First-principles data

A (112̄0)-oriented surface of ordered In₀.₆Ga₀.₄P₀.₈Sb₀.₂ [R3m, #160] (thickness t = 8.2 Å) was studied in DFT-LDA, where its EA equals 4.17 eV.
Within DFT (PBEsol), Au_Pd (12-fold site) in SrPd₃P [C2/m, #12] (1 in every 18 substituted) is found to have an energy of substitution of 0.42 eV.
Within r2SCAN meta-GGA, v_As⁰ (next to 4 Al) in InAl₅As₆ [C2, #5] (48-site supercell, all Δμ = 0 relative to the elemental phases) is found to have a formation energy of 4.57 eV.
Within r2SCAN meta-GGA, Ga2GeTe [I-42d] is found to have a computed direct band gap of 0.690 eV.
Within HSE06 hybrid DFT, ordered In₀.₁Ga₀.₁Al₀.₈As₀.₈Sb₀.₂ [Pm, #6] is found to have a mean separation ⟨d⟩ between indium and its 4 closest neighbors of 2.605 Å and a mean separation ⟨d⟩ between gallium and its 4 closest neighbors of 2.471 Å.
Within PET-OMAD-S (machine-learned potential), Al2Nb2C3 [C2/m] is found to have a ΔE_f of -0.03 eV/atom.
Y₆CoNiTe₂ [Pm, #6] was studied in DFT (PBEsol), where its ΔE_f equals -0.72 eV/atom.
Within evGW@r2SCAN, Se substituting for Te (site 2 of 2) in Mg2Cd2STe3 [C2] (1 in 12) is found to have a computed widest gap in the density of states around E_F of 2.666 eV and a computed occupied-unoccupied gap of 2.666 eV.
V_Ti⁰ in TiCoGe₂ [P4/nmm, #129] (32-atom simulation cell) was studied in vdW-DF2, where its electronic DOS in a window of about ±0.4 eV centered on the Fermi energy equals 0.628 states/eV per atom.
A (001)-oriented surface of Ba₂Sr₃Ca₄ [C2/m, #12] (thickness t = 8.6 Å) was studied in vdW-DF3-opt1, where its electron work function equals 2.69 eV.
Te_I (site 1 of 2) in Na₂SrSnI₆ [R3, #146] (1 in every 18 substituted) was studied in DFT-LDA, where its net spin magnetic moment per cell equals 1 μB and its maximum spin magnetic moment on a single atom equals 0.213 μB.
A (010)-oriented surface of HfZrVN₃ [Imm2, #44] (thickness t = 8.9 Å) was studied in mBEEF (remark: doubtful: it includes the strain energy of another functional's geometry), where its E_surf equals 1.37 J/m².
Within r2SCAN meta-GGA, a (110)-oriented surface of TiVCrMn [P4mm, #99] (thickness t = 6.1 Å) (remark: doubtful: the cells may be in different spin or electronic states, so their differences needn't come from the stated change) is found to have a magnetic moment per atom of 0.66 Bohr magnetons per atom.
Cu₂SiSe₃ [Cc, #9] was studied in HSE06 hybrid DFT, where its computed energy gap equals 1.43 eV.
Within mBEEF, ordered SnSi₁.₅Ge₀.₅C₂ [Imm2, #44] (remark: doubtful: it includes the strain energy of another functional's geometry) is found to have a ΔE_f of 0.37 eV/atom.
NbV2 [Fd-3m] was studied in HISS+SOC (remark: doubtful: the average over energy may be far from the value at the Fermi level itself, and can even change the other way), where its electronic DOS in a window of about ±0.4 eV centered on the Fermi energy equals 0.997 states/eV per atom.
Mo_Pd in C11b Ti₂Pd (1 in every 9 substituted) was studied in PET-OMat-S (machine-learned potential), where its energy of substitution equals 1.01 eV.
Au₂Cu₃ [I4/mmm, #139] was studied in r2SCAN meta-GGA, where its electronic DOS in a window of about ±0.2 eV centered on the Fermi energy equals 0.288 states/eV per atom.
Within DFT (PBEsol), a (112̄0)-oriented surface of MgPbSnSe₃ [P3m1, #156] (thickness t = 4.1 Å) is found to have an IP of 5.13 eV.
Within PET-OMAD-S (machine-learned potential), ScNbSi [P4/nmm, #129] is found to have a lowest zone-centre optic mode frequency (negative when imaginary) of 162.3 cm^-1.
Within r2SCAN meta-GGA, LaAuAs [P3m1, #156] is found to have an electronic DOS in a window of about ±0.4 eV centered on the Fermi energy of 0.498 states/eV per atom.
Ir substituting for Co (next to 8 Fe and 4 Pt) in Fe6Co3Pt4Ni3 [Cmmm] (1 in 6) was studied in r2SCAN+rVV10, where its electronic DOS in a window of about ±0.4 eV centered on the Fermi energy equals 0.582 states/eV per atom, its near-E_F spin polarization equals -53.55 %, its net spin magnetic moment per cell equals 55.03 μB and its maximum spin magnetic moment on a single atom equals 3.244 μB.
A (001)-oriented surface of Ru₂CoAl₂ [I4/mmm, #139] (thickness t = 21.1 Å) was studied in DFT-LDA, where its E_surf equals 1.44 J/m².
Within SevenNet-l3i5 (machine-learned potential), a neutral Pt vacancy (12-fold site) in CaPt3P [C2/m] (30-atom cell, from the pure elements) is found to have a formation energy of 1.37 eV.
ordered ZnSe₀.₅S₀.₅ [R3m, #160] was studied in HSE06 hybrid DFT, where its computed energy gap equals 2.58 eV.
Within r2SCAN meta-GGA, Ba₄Sr₃Ca₂ [C2/m, #12] is found to have a V/N of 56.3 A^3/atom.
Within HSE06 hybrid DFT, Cu_Ca in brownmillerite-type C2A (1 in every 8 substituted) is found to have a computed widest gap in the density of states around E_F of 3.178 eV, a computed occupied-unoccupied gap of 3.178 eV, a net spin magnetic moment per cell of 1 μB and a maximum spin magnetic moment on a single atom of 0.749 μB.
Within r2SCAN meta-GGA, v_P⁰ (site 2 of 6) in In₆AlP₆As [R3m, #160] (42-atom simulation cell) (remark: doubtful) is found to have a net spin magnetic moment per cell of 0.333 μB and a maximum spin magnetic moment on a single atom of 0.035 μB.
Within PET-OMat-S (machine-learned potential), TiAuAl [P6̄m2, #187] is found to have a bulk modulus of 123 GPa.
A (110)-oriented surface of Nb₂VW [Fm3̄m, #225] (thickness t = 6.7 Å) was studied in HSE06 hybrid DFT, where its electronic DOS in a window of about ±0.2 eV centered on the Fermi energy equals 0.955 states/eV per atom.
Within HSE06 hybrid DFT, a (010)-oriented surface of RuSeTe [P2₁/c, #14] (thickness t = 12.3 Å) is found to have an EA of 4.30 eV.
The (001) surface of NbWB [Cmcm] (6.3 Å film) was studied in HSE06 hybrid DFT (remark: doubtful: it includes the strain energy of another functional's geometry), where its E_surf equals 3.90 J/m².